Calculated properties

reduced-density amorphous InGaZnO₄ (ρ = 4.75 g cm⁻³), O atom (bonded to 1 In, 1 Ga and 1 Zn; 3.97 Å from the defect) at an O vacancy holding one H (charge +1; as H on metal; the missing O was bonded to 1 In, 1 Ga and 1 Zn; nearest metals In at 2.0 Å, Zn at 2.0 Å, Ga at 3.4 Å, In at 3.6 Å and Zn at 4.1 Å) by LAK on r²SCAN geometries (remark: such values missed their lab check; a learned potential made the glass) → C_Q(¹⁷O) -5.43 MHz